Calculated properties

Q: What does HSE06+D3 give for a sheet of ScOCl (Pmmn) (1 layer) (remark: doubtful: two programs disagree under rVV10)?
A: The harmonic mean of the directional hole effective masses is 1.765 m₀.

Task: estimate the DFT-HSE06 result for an As1 Co1 Mg1(110) slab (#62) (thickness t = 5.0 Å).
Answer: workfunction 4.18 eV

Task: estimate the DFT-HSE06 result for Fe incorporated on the Co sublattice (FeCo) in Co1 In1 Sc3 (#194) (1-in-6 replacement).
Answer: D(E) averaged from about 0.4 eV below to about 0.4 eV above EF 0.596 states/eV per atom

Task: estimate the DFT-PBEsol result for a neutral C vacancy (VC) in C1 Ge1 Si8 (#8) (60-atom cell, μi = μi(pure element)).
Answer: formation energy E_f 0.70 eV

Q: What does MACE-MPA-0 (machine-learned potential) give for As1 Ca1 Cu1 (#189)?
A: The single-crystal elastic constant C44 is 44.49 GPa, the ν (Hill average) is 0.279, the aggregate compressional wave velocity VP is 4.591 km s⁻¹, the polycrystalline transverse sound velocity is 2.541 km s⁻¹ and the Debye characteristic temperature from elastic data is 314.3 K.

Q: What does DFT-r2SCAN give for an Ag5 Mg4 Zr1(110) slab (#123) (thickness t = 9.0 Å)?
A: The nearest-neighbor distance averaged over all atoms is 2.824 angstrom, the film thickness (nucleus to nucleus) is 7.169 angstrom and the minimum interatomic distance is 2.773 angstrom.

Q: What does DFT-PBEsol give for Co incorporated on the Ge sublattice (CoGe) in orthorhombic MgGeN2 (#33) (1-in-8 replacement)?
A: The net μ_spin per cell is 3 Bohr magnetons and the max. atomic spin moment ms is 1.840 Bohr magnetons.

Q: What does DFT-HSE06 give for Nb2VC2 (C2/m) (remark: doubtful: it includes the strain energy of another functional's geometry)?
A: The formation enthalpy is -0.69 eV per atom.